{"formula": "amorphous form of InGaZnO4", "case": "Ga atom (bonded to 4 O; 3.69 Å from the defect) at an O vacancy (charge 0; the missing O was bonded to 3 In and 1 Ga; nearest metals In at 1.5 Å, In at 2.1 Å, Ga at 2.5 Å, In at 2.8 Å and Ga at 3.5 Å)", "xc": "LAK on r2SCAN geometries", "remark": "such values missed their lab check; a learned potential made the glass", "NQCC C_Q for Ga-71 [MHz]": -12.4}